DFT results

MnTaN in P4/nmm (double counting: following, bands: r2scan, kelvin: 600) was studied in r2SCAN+DMFT at 600 K, paramagnetic, where its paramagnet's gap by DMFT equals 0.0 eV, its lasting local moment by DMFT equals 0.89 μB and its instantaneous local moment by DMFT equals 2.01 μB.